Computed values

An O atom (bonded to 2 In and 1 Zn; 2.17 Å from the defect) at an O vacancy (charge +2; the missing O was bonded to 3 In and 1 Ga; nearest metals In at 2.0 Å, Ga at 2.2 Å, In at 2.4 Å, In at 2.8 Å and Zn at 3.5 Å) in underdense amorphous InGaZnO4 of density 4.75 g/cm³ was studied in r2SCAN (remark: not checked against measurements; a learned potential made the glass; without the cell's charged background, about 0.2 eV higher per unit of positive charge; with the core hole its sign may differ), where its initial-state chemical shift of the O 1s binding energy from its mean in the defect-free film equals -0.27 eV and its initial-state contribution to the O 1s binding energy shift, referenced to the same atom with no defect present equals 0.07 eV.